Simulation summary

At the r2SCAN meta-GGA level, ZnSnO₃ (zinc tin trioxide) (#167) shows a hole effective mass (harmonic mean over directions) of 2.155 m_e and a median optical transition energy of 9.162 eV.

According to r²SCAN+rVV10, a (11-20)-oriented NiAl₆ surface (#148) (11.0 Å thick) has a D(E) averaged from about 0.2 eV below to about 0.2 eV above EF of 0.363 states/eV per atom.

According to r2SCAN meta-GGA, a neutral Y-on-Cu antisite in YCu4Zn2 (I4/mmm) (28-atom cell, from the pure elements) has a defect formation energy of 1.6 eV.

At the SG4 level, a substitutional Pt impurity at the Cu site (Pt_{Cu}) in stannite copper zinc tin selenide (1 out of 10) shows a calculated energy separation between the highest filled and lowest empty states of 0.000 eV.

At the PET-MAD-S 1.6 (machine-learned potential) level, the (11-20) surface of Ti4AlC2S (P-6m2) (4.7 Å film) shows a surface formation energy of 2.5 J/m².

At the r2SCAN meta-GGA level, F substituting for O in ScO (P63/mmc) (1 in 18) shows a D(E) averaged from about 0.4 eV below to about 0.4 eV above EF of 0.347 states/eV per atom.

At the BLYP level, the (010) surface of Ti2Nb3N5 (C2/m) (8.6 Å film) shows a calculated band-gap energy of 0.0 eV.

At the DFT-LDA level, CuAgIn₁₂Bi₂ (#139) (remark: doubtful: it includes the strain energy of another functional's geometry) shows an E_form of 0.1 eV per atom.

At the DD-r²SCANH level, a substitutional Pd impurity at the In site (Pd_{In}) (next to 1 Cl and 5 I) in ordered InCl₀.₂₅I₀.₇₅ (#65) (1 out of 16) shows a net magnetic moment of the simulation cell (spin only) of 1 μB and a highest spin magnetic moment among all atomic sites of 0.671 μB.

At the DD-r²SCANH level, a substitutional Ir impurity at the Pt site (Ir_{Pt}) in TiMnPtAl (#216) (1 out of 8) shows a calculated maximum bandgap in the neighbourhood of the Fermi energy of 0.315 eV, a calculated energy separation between the highest filled and lowest empty states of 0.315 eV, a net magnetic moment of the simulation cell (spin only) of 5 μB and a highest spin magnetic moment among all atomic sites of 4.150 μB.

At the HSE06 hybrid DFT level, a (10-10)-oriented TaWGe surface (#189) (12.2 Å thick) shows a D(E) averaged from about 0.2 eV below to about 0.2 eV above EF of 0.398 states/eV per atom.

At the PET-MAD-S 1.6 (machine-learned potential) level, IrRhGe₄ (#141) (remark: without LO-TO splitting) shows a highest phonon wavenumber at q = 0 (without LO–TO splitting) of 214 cm⁻¹.